DFT-r2SCAN predicts that Hf18Li5MgN24 [Cm] has a mass density of 11.10 g/cc, a ΔE vs. competing phases of 8 meV per atom, an atomization energy per atom of 6.80 eV/atom and a N(E_F) of 0.18 per eV per atom. DFT-PBEsol gives CIn2NTi4 [P-3m1] a mass density of 6.46 g/cc, a ΔE vs. competing phases of -4 meV per atom and a N(E_F) of 0.43 per eV per atom. r2SCAN+U gives NO14TaW3 [C2] a mass density of 5.82 g/cc. DFT-r2SCAN gives GaPON2 [Cc] a mass density of 3.83 g/cc, a ΔE vs. competing phases of -73 meV per atom and an atomization energy per atom of 4.84 eV/atom. DFT-r2SCAN gives Nb2Si3As [P4/nmm] a mass density of 6.01 g/cc, an atomization energy per atom of 5.46 eV/atom and a N(E_F) of 0.298 per eV per atom. DFT-r2SCAN gives CaO6V2 [C2/m] a mass density of 3.27 g/cc, a ΔE vs. competing phases of 20 meV per atom and an atomization energy per atom of 5.96 eV/atom. r2SCAN+rVV10 gives H2MoN2 [P63/mmc] a mass density of 5.26 g/cc, a ΔE vs. competing phases of -75 meV per atom and an atomization energy per atom of 4.62 eV/atom. DFT-r2SCAN predicts that Cu3MnS5Zn [R3m] has a mass density of 4.26 g/cc, a ΔE vs. competing phases of 34 meV per atom, an atomization energy per atom of 3.68 eV/atom and a N(E_F) of 0.50 per eV per atom.